Computed values

| Crystal | Space group | Case | Method | Result | measured |
|---|---|---|---|---|---|
| Ni₄CaO₈ | R3̄m | - | r2SCAN+U | B0 107 GPa | - |
| HgLu₂S₄ | Fd3̄m | - | DFT (r2SCAN) | ρ_calc 6.63 g/cm^3; energy above the convex hull of competing phases -5 meV per atom; crystal binding energy relative to isolated atoms 4.73 eV per atom | - |
| Al₂AcN₃ | Cmc2₁ | - | DFT (r2SCAN) | hydrostatic piezoelectric coefficient dh 3.4 pC/N; minimum principal piezoelectric strain coefficient for a field along the polar axis 0.2 pC/N; max. piezoelectric shear coefficient d_shear 15.5 pC/N; maximum thickness-shear electromechanical coupling coefficient k² 8.7 % | - |
| Cu2VTe2 | R-3m | - | Meep, on r2SCAN with the gap of HSE06 | wire grid polarizer contrast ratio at 193 nm 31.0 dB; transmittance of the wire-grid polariser at a wavelength of 193 nm 25 % | - |
| Fe₂CuKO₄ | P6̄m2 | - | r2SCAN+U | magnetization M 0.00 Bohr magnetons per atom | - |
| CaYHf2N4 | Imma | - | DFT (r2SCAN) | B0 206 GPa | - |
| InThRaP₃ | Cmcm | - | DFT (r2SCAN) | ρ_calc 6.30 g/cm^3; crystal binding energy relative to isolated atoms 4.45 eV per atom | - |
| Hf₈C₃N₂ | C2/m | - | DFT (r2SCAN) | r2SCAN plasma frequency 3.04 eV; r2SCAN resistivity of a square wire of width 8 nm at 300 K 48.6 uOhm cm; electrical resistivity due to phonon scattering at 77 K, calculated with Ziman's formula and the r2SCAN functional 5.54 uOhm cm; τ_Drude (300 K, r2SCAN) 13.0 fs; temperature coefficient of the phonon-limited resistivity at 300 K 0.403 % per K; r2SCAN electrical resistivity anisotropy ratio (max/min) 1.78 | - |
| BaZnPbSb | I4/mmm | - | r2SCAN+rVV10 | magnetization M 0.00 Bohr magnetons per atom | - |
| GaSe | Pnnm | - | hybrid DFT (HSE06) | computed electronic band gap 1.73 eV | GaSe (phase not stated): band gap = 2.13 eV |
| Sn₂Zn₂AsP₃ (210) | C2 | - | DFT (r2SCAN) | E_surf 0.82 J m-2 | - |
| CoBaNa₂O₄ | I4̄2m | - | r2SCAN+U | computed electronic band gap 1.71 eV | - |
| AlCrZr12N16 | P4/mmm | (001) surface | DFT (PBEsol) | E_surf 1.46 J m-2 | - |
| CoTaO4 | P21/c | - | r2SCAN+rVV10 | E_f -2.32 eV per atom | - |
| BiPb₃Te₂ | P3̄m1 | - | r2SCAN+rVV10 | modulus of elasticity in shear 10 GPa; elastic modulus 27 GPa | - |
| CdAgBS₃ | Cc | - | DD-RSH-CAM with spin-orbit coupling | computed difference between the lowest direct and fundamental band gaps (E_dir − Eg) in DD-RSH-CAM 0.15 eV | - |